DFT results

| formula | symmetry | theory | remark | E_form [eV/atom] | lab value |
|---|---|---|---|---|---|
| In2B2N3P | P3m1 | PET-OMat-S (machine-learned potential) | doubtful: it includes the strain energy of another functional's geometry | 0.32 | - |
| alpha-GaPO4 | P3_121 | PBEsol | doubtful: it includes the strain energy of another functional's geometry | -2.06 | formation enthalpy = -1413 kJ/mol (trigonal) |